Computed values

compound & symmetry & case & functional & minimum Sb–Sb separation [angstrom] \\
\hline
Ga12SbTe8Se3 & P3, No. 143 & two solute atoms far from each other & r2SCAN+D3(BJ) & 6.334 \\